First-principles data

wz-GaN, (0001) epitaxial film, in-plane biaxial strain 0% by DFT-LDA (remark: not checked against measurements) -> piezoelectric coupling coefficient kt^2 1.7 %
am-Ga2O3, Ga atom (bonded to 5 O; to 6 O without the defect; 1.98 Å from the defect) at an O vacancy (charge 0; the missing O was bonded to 4 Ga; nearest metals Ga at 1.4 Å, Ga at 2.0 Å, Ga at 2.1 Å, Ga at 2.2 Å and Ga at 3.4 Å) by r2SCAN meta-GGA (remark: such values missed their lab check; a learned potential made the glass) -> ⁷¹Ga QCC (C_Q) -19.6 MHz, electric field gradient asymmetry parameter 0.06
W(110) (bare) against a-Si3N4 terminated by NH2 at 4.3 per nm² and NH at 4.3 per nm², initial uptake of trichloro(cyclopentadienyl)hafnium after the inhibitor acetic acid (100 Pa; a full layer wherever it stays), p_precursor = 10 Pa by transition-state theory on rev-vdW-DF2//r2SCAN+rVV10 (no better than guessing on published processes) (remark: this method missed its lab check on sticking probabilities; first steps on ideal surfaces, not a film's selectivity; one patch of a glass that a learned potential made; the limits are for a further step that takes 1 s or no time; the slab has a lower form; this approach missed its lab check on selectivity; uptake on Si3N4 may be too low; uptake on W(110) is rough) -> lower bound on log10(r_uptake on W(110) / r_uptake on Si3N4) at 150 °C -21.1, lower bound on log10(r_uptake on W(110) / r_uptake on Si3N4) at 250 °C -19.2, lower bound on log10(r_uptake on W(110) / r_uptake on Si3N4) at 350 °C -17.9, upper limit of log10 of the uptake rate on W(110) over that on Si3N4 at 150 °C -13.5, upper limit of log10 of the uptake rate on W(110) over that on Si3N4 at 250 °C -10.6, upper limit of log10 of the uptake rate on W(110) over that on Si3N4 at 350 °C -8.5
polar orthorhombic Hf0.25Zr0.75O2 with Ce substituting for 3.12% of the cations, zero stress, one Zr24Hf7CeO64 special quasirandom structure (SQS) by r2SCAN+rVV10 -> effective coordination number of O 3.4, average bond length of O 2.146 Å
otherwise H-covered Si(111), reaction I* + H* → HI(g) (recombinative desorption) at two neighbouring top atoms (Si-I and Si-H), 1.15 nm² cell by HSE06-D3(BJ)//r2SCAN+rVV10 (remark: not checked against measurements) -> energy change of reaction, final state = separated products 3.43 eV
4H-SiC, F–F complex (F_i–F_i), 4H polytype, charge -1, spin 1/2, about Cs symmetry, nucleus: Si with 4 C at 1.89 Å, 3.04 Å from the atom with the most spin by r2SCAN on HSE06 geometries (remark: this charge is never the stable one) -> atomic spin population (Voronoi partitioning) 0.002 electrons
gaseous SF5⁺, singlet, cation of: sulfur pentafluoride by ωB97X-D3(BJ) -> zero-point vibrational energy (ZPVE) 0.500 eV, lowest vibrational frequency in the harmonic approximation 182 cm-1, highest normal-mode frequency (harmonic) 1091 cm-1
polar orthorhombic ZrO2, substitutional Si on the Zr site by HSE06 hybrid DFT (remark: this charge state isn't settled) -> r_min(Si–O), charge state q = -2 1.75 Å, displacement of Si from the lattice site in charge state -2 0.53 Å
amorphous oxide with a metal composition of In:Ga:Zn = 4:2:3, O vacancy (charge +1; the missing O was bonded to 1 In, 1 Ga and 1 Zn; nearest metals Ga at 1.7 Å, Zn at 1.9 Å, In at 2.1 Å, In at 3.2 Å and Ga at 3.3 Å) by LAK on r2SCAN geometries (remark: not checked against measurements; a learned potential made the glass; this form is never the stable one in HSE06) -> root-mean-square width of the entire electron spin resonance spectrum arising from indium, gallium and hydrogen hyperfine interactions 93.0 mT, rms EPR linewidth ΔB_rms (whole pattern, In, Ga and H hyperfine structure, top-contributing nucleus left out) 7.5 mT, spin PR (fraction of the ~170-atom supercell) 0.039
the gas-phase reaction In(CF3)Cl2 → In(CF3)Cl + Cl by CCSD(T)//PBE0-D3(BJ) (remark: not checked against measurements) -> BDE_298 361.0 kJ mol⁻¹
Σ9(221)[1-10] STGB in CsCl-type RuAl with S substituted for Ru, number of solute atoms per unit GB area = 3.75 nm⁻² by r2SCAN + Landauer transport (remark: this method missed its lab check on pure metals' clean boundaries; the solute changed the boundary's structure; may not be converged) -> solute contribution to the specific grain boundary resistance 0.878 fΩ m², ASR (area-specific resistance) 1.73 fΩ m², average reflection probability R 70.4 %, Landauer conductance per unit cross-sectional area 0.4074 ×10¹⁵ S/m²
Al at the Mo/β-Si3N4 coincidence phase boundary, (110) plane of Mo against (0001) plane of β-Si3N4, substituting for Mo 1.2 Å from the interface plane, one solute atom per 1.05 nm², matched at 15:2 surface cells, rotated by 19.5°, Si3N4 strained by 3.6% and 1.5% by r2SCAN meta-GGA (remark: not checked against measurements; an idealized interface, with no sites tried inside the Si3N4) -> solute binding energy relative to a substitutional site in bulk Mo, negative if bound -0.13 eV